DFT results

Formula	Symmetry	System	Method	Remark	Result
Cu₂MgSnTe₄	No. 121	-	r²SCAN+rVV10	-	lattice thermal conductivity in its best direction at 300 K by the Boltzmann equation in r2SCAN 6.43 W/(m K); rise in the lattice thermal conductivity in r2SCAN with dispersion forces at 300 K with one isotope of each element 1.66 %
Ga₂GeS	No. 122	-	r2SCAN	-	lattice thermal conductivity in its best direction at 300 K by the Boltzmann equation in r2SCAN 9.36 W/(m K)
zinc-blende GaN	F-43m	-	r²SCAN+rVV10	-	lattice thermal conductivity in its best direction at 300 K by the Boltzmann equation in r2SCAN 234.01 W/(m K)
calcium tellurate	No. 60	-	r2SCAN	-	lattice thermal conductivity in its best direction at 300 K by the Boltzmann equation in r2SCAN 7.74 W/(m K)
BaCaMgAs2	Cmc21	-	r²SCAN+rVV10	-	lattice thermal conductivity in its best direction at 300 K by the Boltzmann equation in r2SCAN 2.92 W/(m K)
cadmium telluride	-	-	r²SCAN+rVV10	-	lattice thermal conductivity in its best direction at 300 K by the Boltzmann equation in r2SCAN 5.58 W/(m K)
LaCoN₃	No. 12	-	r2SCAN	-	lattice thermal conductivity in its best direction at 300 K by the Boltzmann equation in r2SCAN 4.02 W/(m K); rise in the lattice thermal conductivity in r2SCAN at 300 K with one isotope of each element 0 %
BeAl₂SiN₄	No. 121	-	r2SCAN	-	lattice thermal conductivity in its best direction at 300 K by the Boltzmann equation in r2SCAN 118.37 W/(m K)
tetragonal scheelite bismuth vanadate	-	-	r2SCAN	-	lattice thermal conductivity in its best direction at 300 K by the Boltzmann equation in r2SCAN 1.77 W/(m K)
Sc₂InO	No. 194	temperature: 300	r2SCAN	without scattering by electrons; metallic, and in good metals electrons carry most of the heat; the lattice part leaves out scattering by electrons, so may be too high	lattice thermal conductivity in its best direction at 300 K by the Boltzmann equation in r2SCAN 11.26 W/(m K); mean lattice thermal conductivity with one isotope of each element at 300 K by the Boltzmann equation in r2SCAN 9.98 W/(m K); lattice thermal conductivity along a at 300 K by the Boltzmann equation in r2SCAN 11.26 W/(m K); lattice thermal conductivity along b at 300 K by the Boltzmann equation in r2SCAN 11.26 W/(m K); lattice thermal conductivity along c at 300 K by the Boltzmann equation in r2SCAN 7.35 W/(m K)
Ag₂ZnGeTe₄	No. 82	-	r²SCAN+rVV10	-	lattice thermal conductivity in its best direction at 300 K by the Boltzmann equation in r2SCAN 1.27 W/(m K)
BaGe₂P₂	No. 105	-	r2SCAN	-	lattice thermal conductivity in its best direction at 300 K by the Boltzmann equation in r2SCAN 2.28 W/(m K)